Task: estimate the r²SCAN+rVV10 result for Sn2SbSe6 (space group P-31m).
Answer: net spin moment 0.00 μB per atom

Task: estimate the r2SCAN meta-GGA result for orthorhombic Li1 Mo1 S4 V1 (space group Pmma, orthorhombic).
Answer: net spin moment 0.00 μB per atom

Task: estimate the r2SCAN meta-GGA result for tetragonal B7 Co20 (space group I4, tetragonal).
Answer: net spin moment 1.11 μB per atom

Q: What does r2SCAN meta-GGA give for rhombohedral Al1 B6 V2 (space group R3m, rhombohedral)?
A: The net spin moment is 0.00 μB per atom.

Task: estimate the r²SCAN+U result for tetragonal Co7 F16 Na1 (space group I422, tetragonal) (remark: the magnetic order is undecided).
Answer: net spin moment 0.16 μB per atom

Q: What does DFT (PBEsol) give for tetragonal Ba1 Sc4 Tc24 Ti22 (space group P4/mmm, tetragonal)?
A: The net spin moment is 0.00 μB per atom.

Q: What does r²SCANh give for triclinic Au1 Lu12 O28 Ta3 (space group P-1, triclinic)?
A: The net spin moment is 0.00 μB per atom.

Q: What does r2SCAN meta-GGA give for trigonal N3 Sr1 Th2 (space group P-3m1, trigonal)?
A: The net spin moment is 0.00 μB per atom.

Q: What does r²SCANh give for rhombohedral F6 Nb1 Zn1 (space group R-3, rhombohedral) (remark: the magnetic order is undecided)?
A: The net spin moment is 0.00 μB per atom.

Task: estimate the r2SCAN meta-GGA result for triclinic Ga1 N40 Zn18 Zr20 (space group P1, triclinic).
Answer: net spin moment 0.00 μB per atom

Task: estimate the HSE06 hybrid DFT result for Zn2Be3GeSi4N10 (space group Pmc21).
Answer: net spin moment 0.00 μB per atom

Task: estimate the r²SCAN+rVV10 result for orthorhombic CsPbBr3 (space group Pnma, orthorhombic).
Answer: net spin moment 0.00 μB per atom

Task: estimate the r²SCAN+U result for monoclinic O6 Te1 W1 (space group P2/c, monoclinic).
Answer: net spin moment 0.00 μB per atom

Task: estimate the r2SCAN meta-GGA result for MgZr3N4 (space group I4/mmm).
Answer: net spin moment 0.00 μB per atom

Q: What does r2SCAN meta-GGA give for cubic N8 Na1 Ti7 (space group Fm-3m, cubic)?
A: The net spin moment is 0.00 μB per atom.

Task: estimate the r2SCAN meta-GGA result for trigonal Ge1 O6 Ti2 (space group P321, trigonal).
Answer: net spin moment 0.00 μB per atom

Task: estimate the r²SCAN+rVV10 result for cubic Ga1 Ge1 In3 Te4 (space group Pa-3, cubic).
Answer: net spin moment 0.00 μB per atom

Task: estimate the r²SCAN+rVV10 result for orthorhombic O7 Pb2 Ta2 (space group Ima2, orthorhombic).
Answer: net spin moment 0.00 μB per atom

Task: estimate the r2SCAN meta-GGA result for cubic Pt (space group Pm-3n, cubic).
Answer: net spin moment 0.00 μB per atom

Task: estimate the HSE06+D3 result for WBS4 (space group P21).
Answer: net spin moment 0.00 μB per atom

Q: What does DFT (PBEsol) give for rhombohedral In5 N11 Zr8 (space group R-3m, rhombohedral)?
A: The net spin moment is 0.00 μB per atom.

Task: estimate the r²SCAN+rVV10 result for triclinic O2 Sb5 Tl13 (space group P-1, triclinic).
Answer: net spin moment 0.00 μB per atom

Q: What does r2SCAN meta-GGA give for cubic B1 Ni3 Zn1 (space group Pm-3m, cubic)?
A: The net spin moment is 0.00 μB per atom.

Q: What does r2SCAN meta-GGA give for hexagonal In1 Pd1 Tb1 (space group P-62m, hexagonal) (remark: 4f moments left out)?
A: The net spin moment is 0.00 μB per atom.